DFT results

At the r2SCAN with HSE06 band edges level, a Sr vacancy (VSr) in SrCF [C2/m] (in the growth environment that most promotes this defect) (remark: further charges may be stable) shows an E_form at the VBM (q = +1) of 1.83 eV, an E_form at the VBM (q = 0) of 4.04 eV, an E_form at the VBM (q = -1) of 8.28 eV and an E_form at the VBM (q = -2) of 11.73 eV. According to r2SCAN+U, the (011̄1) surface of Sr₃Cr₂MoO₉ [P3̄m1] (top layer Cr₂MoO₆, then Sr₃O₃, from the bulk band edges) has an EA of 3.9 eV. According to r²SCAN, the (311) surface of BiScO₄ [Cmmm] (top layer O, then O and BiSc) has an outward displacement of the outermost O atoms relative to the slab centre of 0.21 Å. At the r²SCAN level, a self-trapped hole in Ba3Ca2Si2N6 [C2/c] shows a self-trapping energy EST of 0.10 eV, a level position above the VBM of 0.50 eV and a structural distortion energy ΔE_dist of 0.40 eV. According to r²SCAN, the (110) surface of MnAuSn [F-43m] (ending in MnAuSn over MnAuSn) has an outward displacement of the outermost Mn atoms relative to the slab centre of -0.17 Å, an outward displacement of the outermost Au atoms relative to the slab centre of -0.11 Å and an outward displacement of the outermost Sn atoms relative to the slab centre of 0.24 Å. At the r2SCAN with HSE06 band edges level, a C-for-O substitution (CO) in Hf₂ON₂ [P1] (1a (0.24, 0.78, 0.74)) (remark: further charges may be stable) shows a number of unpaired electrons in the 0 charge state of 0.00, a number of unpaired electrons in the -1 charge state of 1 and a number of unpaired electrons in the -2 charge state of 0.00. At the r2SCAN+rVV10 with HSE06 band edges level, the H interstitial (Hᵢ) in Ba₁₃Sn₈Si₆As₂₂ [I4̄2m] shows a (-1/+1) thermodynamic transition level above the valence band edge of 0.72 eV and a (-1/+1) thermodynamic transition level below the conduction band edge of 0.45 eV. At the HSE06 level, C on N's site in ScGa7N8 [Cm] (site 2a at 0.69 0 0.0) (remark: further charges may be stable) shows a zero-phonon line for electron capture in charge state 0 of 2.38 eV, a reorganisation energy λ for electron capture by a centre of charge 0 of 0.57 eV, an average phonon energy ⟨ħω⟩ for electron trapping at a defect of charge 0 of 60 meV, a lower bound on the Huang–Rhys factor S for electron capture in charge state 0 of 9.5, a classical NMP barrier (e⁻ capture, initial charge state 0) of 1.43 eV and an emission peak energy for radiative electron capture in charge state 0 of 1.81 eV. At the r²SCAN level, the (112̄1) surface of tantalum heminitride (Ta₂N) [P3̄1m] (top layer 3 Ta, then 2 N and, on the other side, top layer N, then 3 Ta) shows an average surface energy of 2.47 J/m2 and a mean tensile surface stress averaged over in-plane directions of 2.7 N/m. At the r²SCAN level, the (111) surface of Y₂Ir₅B₄ [Fmmm] (top layer half a plane of Ir, then Y) shows an outward displacement of the outermost Ir atoms relative to the slab centre of -0.17 Å. According to PBE0, Al on Zr's site next to Ta on Zr's site in monoclinic ZrO2 [P21/c] (remark: the host may rearrange around Al_Zr–Ta_Zr(+2); the host may rearrange around Al_Zr(+1)) has a pairing energy for Al_Zr• + Ta_Zr• → (Al_Zr-Ta_Zr)•• (energy cost of separating the pair) of -0.02 eV. At the r²SCAN level, the (011) surface of weberite-type Gd₃NbO₇ [Cmcm] (top layer O, then 2 O, from the bulk band edges) shows an ionization potential of 6.2 eV. According to r2SCAN with HSE06 band edges, a La-for-Sr substitution (LaSr) in strontium lutetium oxide (SrLu₂O₄) [Pnma] (in the growth environment that most promotes this defect) (remark: further charges may be stable) has an E_form at the VBM (q = +1) of -4.04 eV and an E_form at the VBM (q = -1) of 6.69 eV. At the HSE06 level, a nitrogen–aluminum divacancy (VN–VAl) in aluminium nitride (AlN) (remark: shallow levels aren't counted) shows a most positive stable net charge of 3 e and a lower limit of the stable charge-state range of -2 e. At the r2SCAN+rVV10 level, Ca₂(O₂)Cl₂ [C2/m] shows an out-of-plane distance between a layer's outermost nuclei of 5.74 Å, a centre-to-centre layer separation in the crystal of 8.53 Å and a minimum interlayer atom–atom distance of 3.63 Å. At the r²SCAN level, a neutral F vacancy (VF) in Al₂SiO₄F₂ [Pnma] (F-rich limit) shows an unrelaxed formation energy E_f of 7.06 eV and a Δμ_tot of 1 Bohr magnetons. At the r2SCAN+rVV10 with HSE06 band edges level, Cd vacancy in MgCd7Te8 [F-43m] (site 4b at 0.5 0.5 0.5) (remark: further charges may be stable) shows a zero-phonon line for electron capture in charge state -1 of 1.03 eV, a reorganisation energy λ for electron capture by a centre of charge -1 of 0.32 eV, an average phonon energy ⟨ħω⟩ for electron trapping at a defect of charge -1 of 11 meV, a lower bound on the Huang–Rhys factor S for electron capture in charge state -1 of 29.7, a classical NMP barrier (e⁻ capture, initial charge state -1) of 0.41 eV and an emission peak energy for radiative electron capture in charge state -1 of 0.72 eV. At the HSE06 level, a H–As defect pair (Hᵢ–As_Si) in alpha-quartz silicon(IV) oxide (remark: As_Si–H_i(+2) is lower with its parts further apart) shows a pairing energy for Fermi energy at the valence band edge (energy cost of separating the pair) of -1.41 eV. According to r²SCAN, Sc₂Zn₅In [Amm2] has a first-neighbor distance r(Zn–Zn) of 2.64 Å, a first-neighbor distance r(Zn–In) of 2.76 Å and a first-neighbor distance r(Sc–Zn) of 2.81 Å. At the r2SCAN+rVV10 level, the (101) surface of BaP₄Te₂ [Pnma] (top layer half a plane of Te, then Ba, from the bulk band edges) shows an ionization potential of 4.7 eV. At the r2SCAN+rVV10 level, boron thiophosphate (BPS₄) [I222] shows a first-neighbor distance r(B–S) of 1.94 Å and a first-neighbor distance r(P–S) of 2.05 Å. According to r2SCAN+U, the (103̄) surface of CuNi₉O₁₀ [P1̄] (top layer CuNi₉O₁₀, then CuNi₉O₁₀) has an outward displacement of the outermost Ni atoms relative to the slab centre of -0.04 Å, an outward displacement of the outermost O atoms relative to the slab centre of 0.00 Å and an outward displacement of the outermost Cu atoms relative to the slab centre of 0.12 Å. At the HSE06 level, O on As's site next to interstitial H in zinc-blende AlAs [F-43m] shows a net spin magnetic moment ms at defect charge +2 of 0 Bohr magnetons and a net spin magnetic moment ms at defect charge 0 of 0 Bohr magnetons. At the r2SCAN with HSE06 band edges level, a Nb vacancy (VNb) in ferroelectric strontium bismuth niobium oxide shows a zero-phonon line for electron capture in charge state -1 of 1.96 eV, a reorganisation energy λ for electron capture by a centre of charge -1 of 1.34 eV, an average phonon energy ⟨ħω⟩ for electron trapping at a defect of charge -1 of 103 meV and a classical NMP barrier (e⁻ capture, initial charge state -1) of 0.07 eV. According to r²SCAN, the (100) surface of AlF3 [Pm-3m] (ending in half a plane of F over AlF2) has an outward displacement of the outermost F atoms relative to the slab centre of 0.05 Å. At the r2SCAN+rVV10 with HSE06 band edges level, interstitial Hg (Hgᵢ) in ordered Hg₀.₇₅Cd₀.₂₅S [I4̄2m] (in the growth environment that most promotes this defect) (remark: further charges may be stable) shows an E_form at the VBM (q = +2) of -0.18 eV, an E_form at the VBM (q = +1) of 0.63 eV and an E_form at the VBM (q = 0) of 1.45 eV. According to r²SCAN, the (310) surface of PdO2 [P42/mnm] (ending in O over half a plane of Pd, O, O, O and 2 Pd) has a work function of 7.0 eV. According to r2SCAN+rVV10 with HSE06 band edges, a Ge vacancy (VGe) in RhGeTe₃ [R3̄] (in the growth environment that most promotes this defect) (remark: further charges may be stable) has an E_form at the VBM (q = -2) of 1.21 eV. According to r²SCAN, a random solid solution of YZn₀.₇₆₇Mg₀.₂₃₃ [Pm3̄m] has a mean nearest-neighbour Y–Mg distance of 3.22 Å and a mean nearest-neighbour Y–Zn distance of 3.11 Å. According to r2SCAN with HSE06 band edges, an Y vacancy (VY) in yttrium gallium garnet (YGG) (remark: further charges may be stable) has an emission bandwidth at 300 K for electron capture by a center of charge -2 of 0.68 eV. According to r2SCAN+rVV10, the (101) surface of CuAlSe2 [P42/m] (ending in Se over AlSe) has a surface energy γ of 0.5 J/m2. At the HSE06 level, a random solid solution of CuAl₀.₉In₀.₁Te₂ [I4̄2d] shows a theoretical band-gap energy of 2.0 eV.